Task: estimate the rVV10 result for La2YScO6 [R3] (remark: doubtful: it includes the strain energy of another functional's geometry).
Answer: excess enthalpy over a mechanical mixture of R-3 LaScO3 and R-3 LaYO3 5.510 meV atom⁻¹